Simulation summary

* (100) silicon with a 2×1 dimer reconstruction and every dimer atom singly H-terminated, etch step (*Si)2(*SiH)SiH + NF2(g) → (*Si)2(*SiH)Si• + NHF2(g) (NF2• taking H), computational cell spanning 1.18 nm² in the surface plane: r2SCAN+rVV10 ZPE correction to the activation energy from the adsorbed state -0.05 eV, zero-point energy difference, transition state minus isolated reactants -0.04 eV, ΔE_ZPE of adsorption into the pre-reaction state 0.01 eV, zero-point vibrational energy (ZPVE) correction to the reaction energy, with reactants and products at infinite separation 0.15 eV
* H-terminated Si₀.₅Ge₀.₅(001)-(2×1), reaction H* + H* → H2(g) (recombinative desorption) at the two atoms of one dimer (Si-H and Si-H), cell cross-section 2.46 nm² parallel to the surface: r2SCAN+rVV10 (remark: one random arrangement of the alloy) change in activation barrier due to zero-point energy -0.10 eV, ZPE(separated products) − ZPE(initial state) -0.16 eV
* low-cristobalite SiO₂(101) carrying 4.9 single silanol (≡Si–OH) sites per nm², etch step (*O)2GeF2 + HCl(g) → (*O)GeClF2 + *OH (HCl breaking the Ge-O back bond; once the site has reacted with 1 HF; Ge in place of the reacting Si atom), computational cell spanning 1.63 nm² in the surface plane: r2SCAN+rVV10 ZPE correction to the activation energy from the adsorbed state -0.04 eV, zero-point energy difference, transition state minus isolated reactants 0.01 eV, ΔE_ZPE of adsorption into the pre-reaction state 0.05 eV, ΔZPE_rxn (separated reactants → product) 0.12 eV